formula	system	theory	remark	segregation energy from an interstitial site in bulk WSi2 (negative if bound) (most stable site) [eV]
interstitial B at the (112)[1-10] symmetric tilt grain boundary in C11b WSi2	one solute atom per 0.82 nm²	DFT-PBEsol	not checked against measurements	-2.29